Fe monomer at an A step (square microfacet) on Cu(111); transition-state theory on PBEsol with r²SCAN+rVV10's prefactor (remark: the same calculation in r2SCAN+rVV10 missed its lab check on barriers; the prefactor is assumed, and may be tenfold off); exchange-mediated step-descent rate per path, 25 °C: 7.8e+07 s⁻¹; exchange-mediated step-descent rate per path, 100 °C: 6.1e+08 s⁻¹; exchange-mediated step-descent rate per path, 250 °C: 6.3e+09 s⁻¹; exchange-mediated step-descent rate per path, 400 °C: 2.3e+10 s⁻¹